{"formula": "Sc6In2O", "sg": "Fm-3m", "case": "(111) surface, 5.1 Å film", "xc": "r²SCAN", "work function [eV]": 3.99}
{"formula": "HfTiMoCu", "sg": "P4mm", "case": "(110) surface, 4.6 Å film", "xc": "mTASK", "work function [eV]": 3.69}
{"formula": "PdAl2", "case": "(110) film, about 15 Å thick, with Cd for the outermost Al", "xc": "HSE", "work function [eV]": 4.13}
{"formula": "LaRhGe2", "sg": "Cmcm", "case": "(001) surface, 6.5 Å film", "xc": "HISS", "work function [eV]": 4.03}
{"formula": "Pt2Au3Ag2", "sg": "C2/m", "case": "(100) surface, 9.5 Å film", "xc": "optB88-vdW", "work function [eV]": 5.56}
{"formula": "FrSnAs", "sg": "P63mc", "case": "(10-10) surface, 11.0 Å film", "xc": "HISS+SOC", "remark": "doubtful", "work function [eV]": 2.68}
{"formula": "ScZr4N5", "sg": "I4/m", "case": "(110) surface, 10.1 Å film", "xc": "LDA", "work function [eV]": 2.80}
{"formula": "La3In2Ga", "sg": "P-3m1", "case": "(10-10) surface, 9.4 Å film", "xc": "r2SCAN+SOC", "work function [eV]": 3.04}
{"formula": "Ag4CuAl3", "sg": "P2/m", "case": "(110) surface, 12.3 Å film", "xc": "r2SCAN+D4+SOC", "work function [eV]": 4.55}
{"formula": "Ti4CoGe3", "sg": "I4/mcm", "case": "(101) surface, 11.0 Å film", "xc": "GGA-PBEsol", "work function [eV]": 4.12}
{"formula": "Hf2PtSi2", "sg": "P4/mbm", "case": "(100) surface, 9.5 Å film", "xc": "GGA-PBEsol", "work function [eV]": 3.71}
{"formula": "HfTaNb", "sg": "I4mm", "case": "(100) surface, 8.4 Å film", "xc": "r2SCAN+SOC", "work function [eV]": 3.38}
{"formula": "Au3In5Sn", "case": "(010) thin film, about 14 Å thick ({110} on the underlying cubic axes)", "xc": "BEEF-vdW", "work function [eV]": 4.34}
{"formula": "RuP3", "sg": "P-1", "case": "(001) surface, 3.6 Å film", "xc": "r2SCAN+D3(BJ)", "work function [eV]": 5.20}
{"formula": "ScRu2P2", "sg": "I4/mmm", "case": "(100) surface, 6.0 Å film", "xc": "HSE", "work function [eV]": 4.54}
{"formula": "Mn2AlO6", "sg": "P-31m", "case": "(10-10) surface, 12.2 Å film", "xc": "r²SCAN", "work function [eV]": 6.38}
{"formula": "VFe4AlSi2", "sg": "R-3m", "case": "(11-20) surface, 3.9 Å film", "xc": "r²SCAN", "remark": "doubtful", "work function [eV]": 4.57}
{"formula": "MnFe5Ni4", "sg": "P4mm", "case": "(110) surface, 6.9 Å film", "xc": "GGA-PBEsol", "work function [eV]": 4.61}
{"formula": "Cu4ZnAl", "sg": "C2/m", "case": "(010) surface, 5.2 Å film", "xc": "r2SCAN+D3(BJ)", "work function [eV]": 4.35}
{"formula": "Ta3Al", "sg": "Cmcm", "case": "(001) surface, 4.7 Å film", "xc": "v2-sregTM", "work function [eV]": 4.82}
{"formula": "Au4Cu", "sg": "I4/mmm", "case": "(101) surface, 11.3 Å film", "xc": "GGA-PBEsol", "work function [eV]": 5.06}
{"formula": "Be2Hf", "sg": "P6/mmm", "case": "(11-20) surface, 9.4 Å film", "xc": "LDA", "work function [eV]": 4.40}
{"formula": "Zr2Ni3Sn2", "sg": "R3m", "case": "(11-20) surface, 6.5 Å film", "xc": "GGA-PBEsol", "work function [eV]": 4.18}
{"formula": "Hf4NbZn5", "sg": "P4/mmm", "case": "(101) surface, 6.5 Å film", "xc": "HSE", "work function [eV]": 4.07}